{"compound": "Ir3Cu5", "space_group": "R-3m, No. 166", "method": "r2SCAN", "mean atomic volume [Å³ per atom]": 12.8}
{"compound": "VSi2O6", "space_group": "C2/c, No. 15", "method": "HSE06", "E (HSE06) [GPa]": 187, "shear modulus [GPa]": 75.2, "bulk modulus K at the HSE06 level [GPa]": 120}
{"compound": "Rh2CoGa", "space_group": "Fm-3m", "system": "(111) surface", "method": "r2SCAN", "work function φ [eV]": 4.70}
{"compound": "Ba2CrRuO6", "space_group": "P-6m2", "method": "r2SCAN", "maximum local magnetic moment [Bohr magnetons]": 2.07, "saturation magnetization [T]": 0.00, "energy change from FM to the most stable non-FM ordering [meV per magnetic atom]": -299}
{"compound": "Cr2O3(PO4)", "space_group": "P1, No. 1", "method": "r²SCAN+U", "total magnetic moment per atom [μ_B/atom]": 0.30}
{"compound": "Ga2V5S8 (043) surface", "space_group": "P1, No. 1", "method": "r2SCAN", "remark": "perhaps lowered by a distortion", "surface energy γ [J m⁻²]": 0.85}
{"compound": "FeTa3N6", "space_group": "P1, No. 1", "method": "r2SCAN", "formation energy per atom [eV atom⁻¹]": -0.97}
{"compound": "Ni2FeAlV2O8", "space_group": "C2/m, No. 12", "method": "r²SCAN+U", "shear modulus [GPa]": 73, "modulus of elasticity in tension [GPa]": 196}
{"compound": "ZnMn3O4 (122) surface", "space_group": "Pmm2, No. 25", "method": "r²SCAN+U", "surface energy γ [J m⁻²]": 1.12}
{"compound": "K2GeO2S", "space_group": "Cmcm, No. 63", "method": "r²SCAN+rVV10", "formation energy per atom [eV atom⁻¹]": -1.71}
{"compound": "GaSn3As5", "space_group": "C222, No. 21", "method": "r²SCAN+rVV10", "computed band gap [eV]": 0.60}
{"compound": "MnFeO2(OH)", "space_group": "P21/m", "method": "r²SCAN+U+rVV10", "maximum local magnetic moment [Bohr magnetons]": 4.13, "saturation magnetization [T]": 0.00, "energy change from FM to the most stable non-FM ordering [meV per magnetic atom]": -94}